Simulation summary

Zr3AlC2 MAX phase was studied in r2SCAN meta-GGA, where its F_vib including zero-point energy at 50 K equals 58 meV per atom, its F_vib including zero-point energy at 100 K equals 57 meV per atom, its F_vib including zero-point energy at 200 K equals 46 meV per atom, its F_vib including zero-point energy at 298 K equals 28 meV per atom, its F_vib including zero-point energy at 600 K equals -67 meV per atom and its F_vib including zero-point energy at 1000 K equals -248 meV per atom.
Within r2SCAN and HSE06, Ca3Gd4O9 in R3, #146 is found to have an ε_inf of 3.57, a vibrational part of the static dielectric constant of 21.2, a refractive index of 1.89, an optical birefringence of 0.005, an electronic zero-frequency reflectivity R(0) of 0.095 and an electronic polarizability of 27.6 Å³ per formula unit.
Within HSE06+SOC, conduction-band electrons in In6Se7 in P21/m, #11 is found to have a maximum power factor divided by relaxation time at 300 K with a Seebeck coefficient magnitude of at least 100 μV/K of 2.4 ×10¹⁰ W/(m K² s).
P-type transport in cubic perovskite CsMgF3 was studied in r2SCAN+SOC, where its S at carrier concentration 1e+18 cm⁻³ and T = 300 K equals 715 uV/K, its S at carrier concentration 1e+19 cm⁻³ and T = 300 K equals 517 uV/K, its S at carrier concentration 1e+20 cm⁻³ and T = 300 K equals 324 uV/K and its S at carrier concentration 1e+21 cm⁻³ and T = 300 K equals 164 uV/K.
Within r2SCAN meta-GGA, GaSnAsO6 in P-31c (at 600 K) is found to have a frequency at 50% cumulative lattice thermal conductivity for 100 nm grains of 108 1/cm and a frequency at 90% cumulative lattice thermal conductivity for 100 nm grains of 271 1/cm.
Within r2SCAN+rVV10, Ta2O5 in C2/m is found to have an average vibrational frequency of the tantalum atoms of 188 1/cm and an average vibrational frequency of the oxygen atoms of 439 1/cm.
Within r2SCAN and r2SCAN+rVV10, cubic K2SnBr6 in Fm-3m (remark: has imaginary modes) is found to have an ε_inf of 3.35, a refractive index of 1.83, an optical birefringence of 0.000, an electronic zero-frequency reflectivity R(0) of 0.086, an electronic polarizability of 30.3 Å³ per formula unit and a maximum polar LO phonon wavenumber of 242 1/cm.
CuCrSe2 in R3m was studied in r2SCAN meta-GGA, where its Cu RMS displacement per axis at 298 K equals 0.126 angstrom, its Cr RMS displacement per axis at 298 K equals 0.082 angstrom and its Se RMS displacement per axis at 298 K equals 0.085 angstrom.